Computed values

When the recoil ejection of CH3 from the surface of α-cristobalite SiO2(101) with 4.9 OCH3 per nm² (single trajectory, recoil energy 6.186 eV, whole CH₃ group kicked along the outward surface normal, 1 C–O bond to the surface, group's C atom 1.02 Å below the topmost atom, 1.63 nm² cell, 0 K) is calculated with r²SCAN molecular dynamics, the spin magnetic moment within the atom-centered spheres of the CH₃ at 6.09 fs into the trajectory is 0.00 μ_B, the spin magnetic moment within the atom-centered spheres of the CH₃ at 13.88 fs into the trajectory is 0.00 μ_B, the spin magnetic moment within the atom-centered spheres of the CH₃ at 23.36 fs into the trajectory is 0.00 μ_B, the spin magnetic moment within the atom-centered spheres of the CH₃ at 38.75 fs into the trajectory is 0.26 μ_B, the spin magnetic moment within the atom-centered spheres of the CH₃ at 65.75 fs into the trajectory is 0.40 μ_B and the spin magnetic moment within the atom-centered spheres of the CH₃ at 109.25 fs into the trajectory is 0.43 μ_B.